First-principles data

Task: estimate the DFT-r2SCAN result for Se substituting for S (site 3 of 6) in MgCd2Zn3S6 (P3m1) (1 in 24).
Answer: lattice constant a 3.951 Å, lattice constant c 19.58 Å, mean distance from the doped site to its 4 nearest neighbours 2.538 Å and change in volume per atom 0.584 %

Task: estimate the DFT-r2SCAN result for In2Al2NP3 (Pmm2).
Answer: lattice constant a 3.887 Å, lattice constant b 7.671 Å and lattice constant c 5.355 Å

Q: What does DFT-r2SCAN give for Au incorporated on the Co sublattice in Mn2CoGe (F-43m) (1 out of 8) (remark: doubtful: the cells may be in different spin or electronic states, so their differences needn't come from the stated change)?
A: The lattice constant a is 5.964 Å, the mean distance from the doped site to its 8 nearest neighbours is 2.756 Å and the change in volume per atom is 0.831 %.

Q: What does r²SCAN+rVV10 give for TaW2MoSe8 (P-6m2)?
A: The lattice constant a is 3.341 Å and the lattice constant c is 26.12 Å.

Task: estimate the DFT-PBEsol result for Ba2Ag3ZnAl4 (P-4m2).
Answer: lattice constant a 4.542 Å and lattice constant c 10.96 Å

Task: estimate the DFT-r2SCAN result for Zr incorporated on the Zn sublattice in kesterite Cu2ZnGeTe4 (1 out of 4).
Answer: lattice constant a 6.065 Å, lattice constant c 12.14 Å, mean distance from the doped site to its 4 nearest neighbours 2.774 Å and change in volume per atom 2.621 %

Q: What does r²SCAN+D3(BJ) give for Sc incorporated on the Hf sublattice (site 3 of 4) in ordered HfS0.25Se0.75Te (Pm) (1 out of 8)?
A: The lattice constant a is 6.677 Å, the lattice constant b is 3.821 Å, the lattice constant c is 13.10 Å, the mean distance from the doped site to its 6 nearest neighbours is 2.759 Å and the change in volume per atom is -0.660 %.

Q: What does DFT-r2SCAN give for Ca incorporated on the Mg sublattice in wurtzite MgTe (P63mc) (1 out of 18)?
A: The lattice constant a is 4.601 Å, the lattice constant c is 7.478 Å, the mean distance from the doped site to its 4 nearest neighbours is 3.023 Å and the change in volume per atom is 1.645 %.

Task: estimate the DFT-r2SCAN result for ScAl2 (P63/mmc).
Answer: lattice constant a 5.332 Å and lattice constant c 8.758 Å

Q: What does DFT-r2SCAN give for Sn incorporated on the Hg sublattice in tiemannite (HgSe) (1 out of 16)?
A: The lattice constant a is 6.215 Å, the mean distance from the doped site to its 4 nearest neighbours is 2.820 Å and the change in volume per atom is 1.562 %.

Q: What does DFT-r2SCAN give for gamma TiAl?
A: The lattice constant a is 2.813 Å and the lattice constant c is 4.057 Å.
Experimentally, TiAl (tetragonal P4/mmm) has a = 2.826, c = 4.074 Å (phase in multiphase Dy-doped Ti-Al alloy, XRD Rietveld refinement).

Task: estimate the DFT-r2SCAN result for Cl incorporated on the S sublattice in CdZn2STe2 (Imm2) (1 out of 5).
Answer: lattice constant a 4.329 Å, lattice constant b 4.314 Å, lattice constant c 18.08 Å and change in volume per atom 2.752 %

Q: What does DFT-HSE06 give for MgCdS2 (Pmc21)?
A: The lattice constant a is 4.100 Å, the lattice constant b is 7.079 Å, the lattice constant c is 6.628 Å, the density is 3.467 g/cm³, the mean distance to the nearest neighbour is 2.475 Å and the shortest distance between two atoms is 2.450 Å.

Task: estimate the DFT-r2SCAN result for Be incorporated on the Ge sublattice (site 2 of 2) in α-Ge3N4 (1 out of 12).
Answer: lattice constant a 8.212 Å, lattice constant c 5.882 Å, mean distance from the doped site to its 4 nearest neighbours 1.747 Å and change in volume per atom -1.355 %

Task: estimate the DFT-r2SCAN result for Sc3In2Te6 (C2/m).
Answer: lattice constant a 7.273 Å, lattice constant b 12.60 Å, lattice constant c 7.956 Å, density 5.412 g/cm³, mean distance to the nearest neighbour 2.967 Å and β of the conventional cell 108.0 °

Q: What does DFT-r2SCAN give for ScCoPdZn (F-43m)?
A: The lattice constant a is 6.117 Å.